DFT results

Formula	Symmetry	Case	Theory	Calculated band gap [eV]
MgRhCo2C	P4/mmm, tetragonal	+0.75% biaxial strain in the (001) plane	r²SCAN	0.00
Ta2CuCo3Ni2	Cmmm	-	HSE12s	0.00
USbAsO6	-	2D form, +1% biaxial strain in its plane	HISS	4.62
ordered CuBTe0.25S0.25Se1.5	P1, triclinic	-	HSE06	2.24
Al2GeS	I-42d	-	TASK	1.96
Hf2V3Rh	R-3m, rhombohedral	-0.5% biaxial strain in the (0001) plane	vdW-DF2	0.00
cubic potassium magnesium trichloride	-	-	HSE06	5.76
GeSb2S4	I-4m2, tetragonal	-	optB88-vdW	0.00
TiPt	P4/nmm, tetragonal	-	PBEsol	0.00
Ag2HfS2Se	C2/m	-	HSE06	1.94
TaWMo2S8	Cm	-1.2% biaxial strain in the (100) plane	GFN1-xTB (tight binding)	0.00
CrMoP2	P-6m2, hexagonal	P-6m2 order with 12% unlike pairs	HSEsol	0.00